Computed values

r2SCAN run on Cu (copper) in Fm-3m, C_i–S_Cu defect pair, cell with 108 lattice sites, defect–defect distance 4.03 Å, 1 bridging host atom, C 6-fold coordinated to Cu (remark: not checked against measurements; may not be converged with the k-mesh) finished: binding energy of the complex (positive if association is favoured) = -0.022 eV
RPBE on r2SCAN+rVV10 geometries run on Ni adatom on free-standing graphene with a 21.8° tilt grain boundary of pentagon-heptagon pairs (remark: the same calculation in r2SCAN+rVV10 missed its lab check) finished: binding strength at the deepest site, measured from the isolated atom (positive if bound) = 0.99 eV, relative energy of the permeation transition state (reference: isolated atom) = 2.65 eV, energy at the most stable site relative to an adatom on the pristine sheet = -0.23 eV, energy at the top of the pass-through path measured from the adatom state on the pristine monolayer = 3.40 eV
rev-vdW-DF2 on r2SCAN+rVV10 geometries run on single Sn atom on freestanding 1T-TiS2 monolayer with one S vacancy in the top S layer (remark: the same calculation in r2SCAN+rVV10 missed its lab check) finished: binding strength at the deepest site, measured from the isolated atom (positive if bound) = 3.32 eV, relative energy of the permeation transition state (reference: isolated atom) = -0.08 eV, energy at the most stable site relative to an adatom on the pristine sheet = 0.21 eV, energy at the top of the pass-through path measured from the adatom state on the pristine monolayer = 3.44 eV
RPBE on r2SCAN+rVV10 geometries run on one Pd adatom on free-standing monolayer 1H-MoS2 with a 21.8° pentagon-heptagon tilt boundary containing S-S bonds (remark: the same calculation in r2SCAN+rVV10 missed its lab check) finished: binding strength at the deepest site, measured from the isolated atom (positive if bound) = 2.54 eV, relative energy of the permeation transition state (reference: isolated atom) = -1.51 eV, energy at the most stable site relative to an adatom on the pristine sheet = -1.01 eV, energy at the top of the pass-through path measured from the adatom state on the pristine monolayer = 0.02 eV
rev-vdW-DF2 on r2SCAN+rVV10 geometries run on Au adatom on free-standing graphene with a hexavacancy (one six-membered ring missing) whose 6 rim atoms are replaced by O (remark: the same calculation in r2SCAN+rVV10 missed its lab check) finished: binding strength at the deepest site, measured from the isolated atom (positive if bound) = 0.57 eV, energy at the most stable site relative to an adatom on the pristine sheet = -0.19 eV
r2SCAN run on Al (aluminum) in Fm-3m, pair of substitutional silicon (replacing aluminum) and interstitial oxygen atoms, cell with 108 lattice sites, defect–defect distance 4.41 Å, 1 bridging host atom, O 4-fold coordinated to Al (remark: not checked against measurements) finished: binding energy of the complex (positive if association is favoured) = -0.007 eV
rev-vdW-DF2 on r2SCAN+rVV10 geometries run on single Mo atom on unsupported 1H-phase WS2 monolayer with a W vacancy and three of the S atoms bonded to it also missing, cut from the upper face (remark: the same calculation in r2SCAN+rVV10 missed its lab check) finished: binding strength at the deepest site, measured from the isolated atom (positive if bound) = 8.17 eV, energy at the most stable site relative to an adatom on the pristine sheet = -7.19 eV
r2SCAN+rVV10 run on isolated Ir atom on free-standing monolayer octahedral (1T) PtSe2 with one Pt site vacant (remark: this method missed its lab check; a much deeper state that heals the lattice may be missing; a lower state that displaces an atom of the sheet isn't counted) finished: binding strength at the deepest site, measured from the isolated atom (positive if bound) = 7.62 eV, energy at the most stable site relative to bulk Ir = -0.03 eV, energy at the most stable site relative to an adatom on the pristine sheet = -3.78 eV
HSE06+rVV10 on r2SCAN+rVV10 geometries run on Bi/1H-MoTe2 monolayer with one upper-face Te monovacancy (one Bi atom, no substrate) (remark: the same calculation in r2SCAN+rVV10 missed its lab check) finished: binding strength at the deepest site, measured from the isolated atom (positive if bound) = 4.23 eV, relative energy of the permeation transition state (reference: isolated atom) = 1.57 eV, energy at the most stable site relative to an adatom on the pristine sheet = -3.76 eV, energy at the top of the pass-through path measured from the adatom state on the pristine monolayer = 2.04 eV
HSE06+rVV10 on r2SCAN+rVV10 geometries run on one Fe atom on suspended single-layer 1H-MoSe2 with two adjacent Se2 double vacancies, each an empty column (remark: the same calculation in r2SCAN+rVV10 missed its lab check) finished: binding strength at the deepest site, measured from the isolated atom (positive if bound) = 3.71 eV, relative energy of the permeation transition state (reference: isolated atom) = -3.23 eV, energy at the most stable site relative to an adatom on the pristine sheet = -2.98 eV, energy at the top of the pass-through path measured from the adatom state on the pristine monolayer = -2.49 eV
RPBE on rev-vdW-DF2 geometries run on lone yttrium atom on a free-standing one-layer 1H-NbS2 membrane with one vacant S column (two S atoms missing) (remark: the same calculation in r2SCAN+rVV10 missed its lab check; a lower state that displaces an atom of the sheet isn't counted) finished: binding strength at the deepest site, measured from the isolated atom (positive if bound) = 5.88 eV, energy at the most stable site relative to an adatom on the pristine sheet = 0.53 eV
HSE06+rVV10 on r2SCAN+rVV10 geometries run on In (single atom) / free-standing pristine 1L GaSe (remark: the same calculation in r2SCAN+rVV10 missed its lab check) finished: binding strength at the deepest site, measured from the isolated atom (positive if bound) = 0.83 eV, relative energy of the permeation transition state (reference: isolated atom) = 1.02 eV
r2SCAN+rVV10 on rev-vdW-DF2 geometries run on lone copper atom on a free-standing one-layer 1H-TaS2 membrane with one vacant S column (two S atoms missing) (remark: this method missed its lab check; noisy, as this method makes the sheet falsely magnetic) finished: binding strength at the deepest site, measured from the isolated atom (positive if bound) = 3.90 eV, relative energy of the permeation transition state (reference: isolated atom) = -3.00 eV, energy at the most stable site relative to an adatom on the pristine sheet = -0.65 eV, energy at the top of the pass-through path measured from the adatom state on the pristine monolayer = 0.24 eV
PBEsol on rescaled r2SCAN geometries run on Mo (molybdenum) in Im-3m, pair of hydrogen and nitrogen interstitials, 3.89 Å pair in a 108-site cell, first shells of 4 Mo for H and 6 Mo for N, 1 host atom common to both (remark: not checked against measurements; the interaction reaches far, so further shells and periodic images may matter) finished: binding energy of the complex (positive if association is favoured) = 0.099 eV
rev-vdW-DF2 run on one Ca atom on free-standing monolayer 1H-NbS2 with two S vacancies, one in each face and as close as they can be (remark: the same calculation in r2SCAN+rVV10 missed its lab check; a lower state that displaces an atom of the sheet isn't counted) finished: binding strength at the deepest site, measured from the isolated atom (positive if bound) = 4.49 eV, energy at the most stable site relative to bulk Ca = -2.63 eV, energy at the most stable site relative to an adatom on the pristine sheet = 0.68 eV
RPBE on rescaled r2SCAN geometries run on CuAl2 (copper dialuminide) in I4/mcm, pair of substitutional molybdenum (replacing aluminum) and interstitial oxygen atoms, theta-phase crystal structure, 96 atomic sites per supercell (remark: not checked against measurements; the interaction reaches far, so further shells and periodic images may matter) finished: binding energy (most stable structure identified, positive for attraction and negative for repulsion) = 0.218 eV
r2SCAN+rVV10 run on one Ru atom on suspended single-layer 1H-MoS2 containing one Mo vacancy (remark: this method missed its lab check) finished: binding strength at the deepest site, measured from the isolated atom (positive if bound) = 11.20 eV, relative energy of the permeation transition state (reference: isolated atom) = -5.89 eV, energy at the most stable site relative to bulk Ru = -4.53 eV, energy at the through-sheet saddle point with respect to bulk ruthenium = 0.78 eV, energy at the most stable site relative to an adatom on the pristine sheet = -8.35 eV, energy at the top of the pass-through path measured from the adatom state on the pristine monolayer = -3.04 eV
RPBE on r2SCAN+rVV10 geometries run on lone lithium atom on a free-standing one-layer 1H-WSe2 membrane with a top-side Se vacancy dimer (remark: the same calculation in r2SCAN+rVV10 missed its lab check) finished: binding strength at the deepest site, measured from the isolated atom (positive if bound) = 2.01 eV, relative energy of the permeation transition state (reference: isolated atom) = 1.85 eV, energy at the most stable site relative to an adatom on the pristine sheet = -1.33 eV, energy at the top of the pass-through path measured from the adatom state on the pristine monolayer = 2.53 eV
RPBE on r2SCAN+rVV10 geometries run on single Y atom on unsupported 1H-phase WS2 monolayer with a W vacancy and three of the S atoms bonded to it also missing, cut from the upper face (remark: the same calculation in r2SCAN+rVV10 missed its lab check) finished: binding strength at the deepest site, measured from the isolated atom (positive if bound) = 5.94 eV, relative energy of the permeation transition state (reference: isolated atom) = -5.11 eV, energy at the most stable site relative to an adatom on the pristine sheet = -4.70 eV, energy at the top of the pass-through path measured from the adatom state on the pristine monolayer = -3.88 eV
RPBE on r2SCAN+rVV10 geometries run on one Rh atom on free-standing monolayer h-BN with a 21.8° tilt boundary of pentagons and heptagons, with N-N bonds (remark: the same calculation in r2SCAN+rVV10 missed its lab check) finished: binding strength at the deepest site, measured from the isolated atom (positive if bound) = 1.56 eV, energy at the most stable site relative to an adatom on the pristine sheet = -0.97 eV
rev-vdW-DF2 on r2SCAN+rVV10 geometries run on one Pt adatom on free-standing monolayer h-BN with a four-atom hole (one N and its three neighbours) whose 6 rim atoms are replaced by O (remark: the same calculation in r2SCAN+rVV10 missed its lab check) finished: binding strength at the deepest site, measured from the isolated atom (positive if bound) = 1.10 eV, relative energy of the permeation transition state (reference: isolated atom) = -0.31 eV, energy at the most stable site relative to an adatom on the pristine sheet = 0.69 eV, energy at the top of the pass-through path measured from the adatom state on the pristine monolayer = 1.47 eV
RPBE on r2SCAN+rVV10 geometries run on one Co atom on free-standing monolayer h-BN with a divacancy (remark: the same calculation in r2SCAN+rVV10 missed its lab check) finished: binding strength at the deepest site, measured from the isolated atom (positive if bound) = 6.53 eV, relative energy of the permeation transition state (reference: isolated atom) = -6.28 eV, energy at the most stable site relative to an adatom on the pristine sheet = -6.53 eV, energy at the top of the pass-through path measured from the adatom state on the pristine monolayer = -6.27 eV
rev-vdW-DF2 on r2SCAN+rVV10 geometries run on single Pd adatom on suspended graphene containing a H-passivated divacancy, one H on each of its 4 edge atoms (remark: the same calculation in r2SCAN+rVV10 missed its lab check) finished: binding strength at the deepest site, measured from the isolated atom (positive if bound) = 1.62 eV, relative energy of the permeation transition state (reference: isolated atom) = -0.46 eV, energy at the most stable site relative to an adatom on the pristine sheet = -0.31 eV, energy at the top of the pass-through path measured from the adatom state on the pristine monolayer = 0.84 eV
RPBE on r2SCAN+rVV10 geometries run on isolated Fe atom on a suspended pristine 1H-WSe2 monolayer (remark: the same calculation in r2SCAN+rVV10 missed its lab check) finished: binding strength at the deepest site, measured from the isolated atom (positive if bound) = 0.83 eV